PET-OMAD-S (machine-learned potential) gives CaLiPb (I4/mmm) a B$_0$ of 29 GPa. GGA-PBEsol predicts that La2InAl (P4/mmm) has an average DOS within approximately ±0.2 eV of the Fermi level of 0.550 states/eV per atom, a mean magnitude of the group velocity on the Fermi surface of 3.186 10⁵ m/s, a Hill-averaged shear modulus G$_H$ of 25.63 GPa, a Young's modulus (Voigt–Reuss–Hill average) of 66.45 GPa, a C11 of 69.23 GPa and a C12 of 45.46 GPa.